Calculated properties

Q: What does DFT-r2SCAN give for Cr2MnSe4 (space group Fd-3m, No. 227)?
A: The E_f is -0.90 eV atom⁻¹.

Q: What does DFT-r2SCAN give for Ba3CuIn (space group C2/m, No. 12)?
A: The E_f is -0.20 eV atom⁻¹.

Q: What does DFT-r2SCAN give for Fe4Pd15Sn (space group P4/mmm, No. 123)?
A: The E_f is -0.22 eV atom⁻¹.

Q: What does DFT-r2SCAN give for Cr4CuS8 (space group F-43m, No. 216)?
A: The E_f is -0.83 eV atom⁻¹.

Q: What does DFT-r2SCAN give for AgRuSc4 (space group P4/mmm, No. 123)?
A: The E_f is -0.29 eV atom⁻¹.

Task: estimate the DFT-r2SCAN result for Rb2CaPu3O12 (space group C2).
Answer: E_f -2.55 eV atom⁻¹

Q: What does DFT-r2SCAN give for Cr2PPt8 (space group P4/mmm, No. 123)?
A: The E_f is -0.39 eV atom⁻¹.

Task: estimate the DFT-r2SCAN result for Ru2HfSb (space group P4/mmm).
Answer: E_f -0.48 eV atom⁻¹

Q: What does DFT-r2SCAN give for Cr2GaKO8 (space group P-3, No. 147)?
A: The E_f is -1.96 eV atom⁻¹.

Task: estimate the DFT-r2SCAN result for CdPt2Si (space group Pmmn, No. 59).
Answer: E_f -0.63 eV atom⁻¹

Task: estimate the r2SCAN+rVV10 result for GaGe3Cl7 (space group C2/m).
Answer: E_f -0.81 eV atom⁻¹

Q: What does r2SCAN+rVV10 give for BiCl6Cs2Na (space group R-3, No. 148)?
A: The E_f is -1.94 eV atom⁻¹.